Calculated properties

| Formula | System | Functional | Remark | Result |
|---|---|---|---|---|
| amorphous oxide of Ga and Zn in the atomic ratio 5:1 | Ga atom (bonded to 4 O; 3.98 Å from the defect) at an O vacancy (charge 0; the missing O was bonded to 3 Ga; nearest metals Ga at 1.2 Å, Ga at 1.7 Å, Ga at 2.6 Å, Ga at 3.1 Å and Ga at 3.1 Å) | r2SCAN meta-GGA | not checked against measurements; a learned potential made the glass; includes a lasting rearrangement of the glass; with the core hole its sign may differ | Ga 1s binding energy shift without final-state effects, relative to the Ga average in the defect-free film -0.06 eV; Ga 1s binding energy shift without final-state effects, relative to the same atom in the absence of the defect 0.10 eV |
| gas-phase dissociative electron attachment e⁻ + SnH(OMe)3 → Sn(OMe)3 + H⁻ | - | CCSD(T)//ωB97X-D3(BJ) | not checked against measurements | thermodynamic threshold energy at 0 K 2.33 eV |
| a-InGaZnO (In:Ga:Zn = 1:4:1) | O atom (bonded to 3 Ga; to 4 Ga without the defect; 3.60 Å from the defect) at interstitial H (charge -1; as a hydroxyl; nearest metals Ga at 2.5 Å, Zn at 2.5 Å, Ga at 2.5 Å, Ga at 2.5 Å and Ga at 2.7 Å) | r2SCAN meta-GGA | not checked against measurements; a learned potential made the glass; metals trap two of the electrons, and in HSE06 such forms are almost never as stable as charge +1; includes a lasting rearrangement of the glass; without the cell's charged background, about 0.2 eV higher per unit of positive charge; with the core hole its sign may differ | O 1s binding energy shift without final-state effects, relative to the O average in the defect-free film 0.10 eV; O 1s binding energy shift without final-state effects, relative to the same atom in the absence of the defect 0.05 eV |
| bilayer of α-In2Se3-type Al2Te3 (fourfold side up) on α-In2Se3-type Al2Te3 (fourfold side down) in AbBcA CaBbC stacking | stacking listed bottom to top, anions in uppercase | DFT-LDA | not checked against measurements | valence band edge Ev relative to the vacuum above the top surface -4.331 eV; conduction band minimum relative to the top vacuum level -3.758 eV |
| abstraction saddle point of the gas-phase reaction SnCl4 + GeH3 → SnCl3 + GeH3Cl | along the doublet reaction coordinate | ωB97X-D3(BJ) | - | interatomic distance R(Sn-Cl) of the cleaving bond 2.39 angstrom; Mayer bond order (MBO) of the Sn–Cl bond being broken 0.81; forming Ge–Cl bond length 2.69 angstrom; MBO(Ge···Cl) for the bond being formed 0.28 |
| the reaction Cu(acac)2* → Cu(CH3C(O)CHC(CH2)O)(acac)* + H* on Al-terminated θ-CuAl2(001) precovered with 2.7 CH3CH(CH2)CH3 per nm² | 1.83 nm² cell, acac: acetylacetonate | rev-vdW-DF2 | this method missed its lab check on clean surfaces' barriers; the surface itself rearranges; the layer rearranges into a higher form than its reference, and a lower one may exist; the search may have missed a lower arrangement of the layer | transition-state energy relative to the gas-phase reactant -3.44 eV |
| transition state of the gas-phase abstraction Ir(acac)(CO)2 + O → Ir(CH3C(O)CHC(CH2)O)(CO)2 + OH | triplet path, step 1 of 2; acac: acetylacetonate | ωB97X-D3(BJ) | - | imag. freq. (abs. value) 1632 cm^-1; sum of Hirshfeld charges on the atoms of the first reactant 0.12 e; spin density summed over the first reactant's atoms 0.52 |
| reactant complex of the gas-phase abstraction Ir(EtCp)(CO)2 + OH → Ir(cyclo[C(CHCH3)CHCHCHCH])(CO)2 + H2O | spin-1/2 state | ωB97M-V//ωB97X-D3(BJ) | not checked against measurements | relative enthalpy ΔH at 298 K (isolated reactants taken as zero) -64.7 kJ mol⁻¹ |